| Crystal | Space group | Theory | Remark | Result |
|---|---|---|---|---|
| Cd2HgZn3S6 | P3m1 | DFT-PBE | - | enthalpy of formation -0.6 eV/atom |
| NbFeN2 | P-4m2 | DFT-PBE | doubtful | D(E) averaged from about 0.2 eV below to about 0.2 eV above EF 0.869 states/eV per atom; Fermi velocity averaged over the Fermi surface 2.457 10⁵ m/s |